Compound; Space group; Functional; Result
Al3Hf2Mn; #194; r2SCAN meta-GGA; "states at the Fermi level per eV per atom of its element (Hf 5d) 0.81; states at the Fermi level per eV per atom of its element (Mn 3d) 0.58; states at the Fermi level per eV per atom of its element (Al 3p) 0.11"
AgCuSe2; #12; r2SCAN meta-GGA; "field gradient Vzz (Se) 14.5 ×10²¹ V/m²; field gradient's asymmetry (Se) 0.98"